First-principles data

| Compound | Space group | Case | Theory | Result |
|---|---|---|---|---|
| HfMoSi | Fmmm | - | HSE06 hybrid DFT | density of states within about 0.2 eV of the Fermi level 0.519 states/eV per atom |
| tetragonal BaMg$_{4}$Sn$_{2}$Si | P4/mmm, #123 | in the BaMg$_{4}$Ge$_{2}$Si lattice | HSE12 | density of states within about 0.2 eV of the Fermi level 0.101 states/eV per atom |
| tetragonal Mo$_{2}$IrZn | P4/mmm, #123 | in the Fe$_{2}$IrZn lattice | r2SCAN meta-GGA | density of states within about 0.2 eV of the Fermi level 0.696 states/eV per atom; mean Fermi velocity 4.604 10⁵ m/s |
| monoclinic Cd$_{3}$PBrI$_{2}$ | Pm, #6 | - | r2SCAN+SOC | volume 35.5 Å³ per atom |
| tetragonal Zr$_{3}$NbAg$_{2}$ | P4/mmm, #123 | - | MACE-MPA-0 (machine-learned potential) | shear modulus (Hill average) 25.72 GPa; Young's modulus (Hill average) 71.42 GPa; elastic constant C11 125.0 GPa; elastic constant C12 99.87 GPa; elastic constant C13 94.04 GPa; elastic constant C33 135.3 GPa |
| orthorhombic InGa$_{3}$PSb$_{3}$ | Pmm2, #25 | - | GGA-PBEsol | highest zone-centre vibration of the computed cell 323.2 cm⁻¹ |
| triclinic Si$_{3}$GeS$_{8}$ | P1, #1 | - | r2SCAN+D3(BJ) | mean distance from Ge to its 4 nearest neighbours 2.222 Å |
| monoclinic Bi$_{2}$TaNbO$_{8}$ | C2, #5 | - | SevenNet-0 (machine-learned potential) | bulk modulus 122 GPa |
| hexagonal Hf$_{6}$PtAl$_{2}$ | P$\bar{6}$2m, #189 | under 2 GPa pressure | OFR2 | density of states within about 0.2 eV of the Fermi level 0.793 states/eV per atom |
| orthorhombic ZrTiPbN$_{2}$ | Cmcm, #63 | in the ZrTiPbO$_{2}$ lattice | GGA-PBEsol | lowest optical phonon at the zone centre (negative if imaginary) 55.65 cm⁻¹ |
| monoclinic Nb$_{5}$VMo$_{2}$ | C2, #5 | -4.5% strain along the [100] axis, no transverse cell relaxation | r2SCAN meta-GGA | density of states within about 0.2 eV of the Fermi level 0.892 states/eV per atom; energy relative to the unstrained cell 29.34 meV/atom; uniaxial stress, positive in tension -14.17 GPa |
| orthorhombic Pt$_{2}$Ag$_{3}$Au$_{3}$ | Fmmm, #69 | - | SG4 | density of states within about 0.4 eV of the Fermi level 0.380 states/eV per atom; highest zone-centre vibration of the computed cell 191.1 cm⁻¹ |
| orthorhombic Al$_{2}$NP | Pmm2, #25 | - | r2SCAN meta-GGA | energy of formation -0.91 eV per atom |
| orthorhombic ZrIr | Cmcm, #63 | - | r2SCAN meta-GGA | density of states within about 0.2 eV of the Fermi level 0.708 states/eV per atom |
| rhombohedral RhPtO$_{2}$ | R$\bar{3}$m, #166 | - | r2SCAN meta-GGA | density of states within about 0.4 eV of the Fermi level 0.142 states/eV per atom; highest zone-centre vibration of the computed cell 689.0 cm⁻¹ |
| half-Heusler HfPtGe | - | - | TASK | hole mass (harmonic mean over directions) 0.285 m_e |
| cubic CuAl$_{7}$ | Fm$\bar{3}$m, #225 | in the AgAl$_{7}$ lattice | GGA-PBEsol | electron-phonon coupling constant λ 0.551; electrons' mean free path at 300 K 10.02 nm |
| CuGeSb | P213 | - | PET-OMAD-S (machine-learned potential) | volume 19.0 Å³ per atom |
| MgHf3N4 | Pm-3m | - | GGA-PBEsol | density of states within about 0.2 eV of the Fermi level 0.150 states/eV per atom |
| tetragonal SrMg$_{2}$Bi$_{2}$ | I4/mmm, #139 | under biaxial strain of +2% in the (001) plane | GGA-PBEsol | lowest optical phonon at the zone centre (negative if imaginary) 49.06 cm⁻¹ |
| rhombohedral ScAl$_{3}$N$_{4}$ | R3m, #160 | - | r2SCAN+D3(BJ) | volume 11.3 Å³ per atom |
| anti-ThCr2Si2-type Gd$_{2}$BiO$_{2}$ | - | - | CHGNet 0.3.0 (machine-learned potential) | volume 20.8 Å³ per atom |
| Nb2PtAl3 | Cmmm | +2% biaxial strain in the (001) plane | BEEF-vdW | lowest optical phonon at the zone centre (negative if imaginary) 66.06 cm⁻¹ |
| 2H-barium nickelate | P6$_{3}$/mmc, #194 | +1.5% biaxial strain parallel to (10$\bar{1}$0), zero out-of-plane strain | GGA-PBEsol | lowest optical phonon at the zone centre (negative if imaginary) -45.10 cm⁻¹ |